First-principles data

According to r2SCAN, RhIrPt [P4/nmm] has a mean Bader basin volume (Rh) of 13.2 Å³, a mean Bader basin volume (Ir) of 14.4 Å³ and a mean Bader basin volume (Pt) of 15.5 Å³.
According to r2SCAN, Ni2IrCu2Zn2 [C2/m] has a mean Bader basin volume (Ni) of 11.0 Å³, a mean Bader basin volume (Ir) of 17.3 Å³, a mean Bader basin volume (Cu) of 11.6 Å³ and a mean Bader basin volume (Zn) of 11.0 Å³.
According to r2SCAN, Cs2CdF5 [P4/mmm] has a mean Bader basin volume (Cs) of 35.4 Å³, a mean Bader basin volume (Cd) of 12.3 Å³ and a mean Bader basin volume (F) of 16.6 Å³.
According to r2SCAN, Ge [I4/mmm] has a mean Bader basin volume (Ge) of 24.2 Å³.